{"formula": "tetragonal In2GaSb3", "sg": "I-4m2", "xc": "GGA-PBEsol", "bulk modulus [GPa]": 45}
{"formula": "orthorhombic TaMoW6", "sg": "Cmmm", "xc": "GGA-PBEsol", "bulk modulus [GPa]": 305}
{"formula": "orthorhombic Hf6Nb2WIn3", "sg": "Cmmm", "xc": "GGA-PBEsol", "bulk modulus [GPa]": 125}
{"formula": "Nb2Pt", "sg": "P4/nmm", "xc": "HSE", "bulk modulus [GPa]": 215}
{"formula": "trigonal WMoCuAl9", "sg": "P312", "xc": "MACE-MPA-0 (machine-learned potential)", "bulk modulus [GPa]": 145}
{"formula": "orthorhombic AgPS", "sg": "Pnma", "xc": "PET-OMat-S (machine-learned potential)", "bulk modulus [GPa]": 52}
{"formula": "monoclinic Ga2Se2S3", "sg": "C2/m", "xc": "MACE-MPA-0+D3(BJ) (machine-learned potential)", "bulk modulus [GPa]": 28}
{"formula": "tetragonal Al2PtPd", "sg": "P4/mmm", "xc": "HSE", "bulk modulus [GPa]": 182}
{"formula": "Ca3MgAsSe2Cl", "sg": "Immm", "xc": "PBE0", "bulk modulus [GPa]": 48}
{"formula": "tetragonal ordered Na1.5Li0.5Te", "sg": "P-4m2", "xc": "SevenNet-l3i5+D3(BJ) (machine-learned potential)", "bulk modulus [GPa]": 18}
{"formula": "trigonal TiMo3Ga2C2", "sg": "P3m1", "xc": "GGA-PBEsol", "bulk modulus [GPa]": 196}
{"formula": "tetragonal Mg2Ga", "sg": "P4/nmm", "xc": "MACE-MPA-0 (machine-learned potential)", "bulk modulus [GPa]": 37}
{"formula": "cubic Pd7Sb", "sg": "Fm-3m", "xc": "GGA-PBEsol", "bulk modulus [GPa]": 192}
{"formula": "Ti3Rh", "sg": "Cmcm", "xc": "GGA-PBEsol", "bulk modulus [GPa]": 157}
{"formula": "tetragonal Ti5Ru", "sg": "P4/mmm", "xc": "PET-OMat-S (machine-learned potential)", "bulk modulus [GPa]": 120}
{"formula": "tetragonal Pt2AgGa", "sg": "P4/mmm", "xc": "GGA-PBEsol", "bulk modulus [GPa]": 191}
{"formula": "rhombohedral IrNiSi4", "sg": "R-3m", "xc": "PET-OMAD-S (machine-learned potential)", "bulk modulus [GPa]": 165}
{"formula": "Mg4ZnS5", "sg": "R-3m", "xc": "GGA-PBEsol", "bulk modulus [GPa]": 82}
{"formula": "AuSnSb", "sg": "P3m1", "xc": "GGA-PBEsol", "bulk modulus [GPa]": 65}
{"formula": "TaTi2Mo9", "sg": "Immm", "xc": "PET-OMat-S (machine-learned potential)", "bulk modulus [GPa]": 222}
{"formula": "MgCuIn", "sg": "F-43m", "xc": "GGA-PBEsol", "bulk modulus [GPa]": 65}
{"formula": "cubic Co3NiAl8", "sg": "Pm-3m", "xc": "EAM (force field)", "bulk modulus [GPa]": 116}
{"formula": "tetragonal GdSnO", "sg": "P4/nmm", "xc": "MACE-MPA-0 (machine-learned potential)", "bulk modulus [GPa]": 74}
{"formula": "rhombohedral InAlTe3", "sg": "R3c", "xc": "GGA-PBEsol", "bulk modulus [GPa]": 52}